Calculated properties

compound, space group, functional, formation energy [eV/atom]
rhombohedral Mg2Sc2O5, "R-3m, rhombohedral", r²SCAN+rVV10, -3.4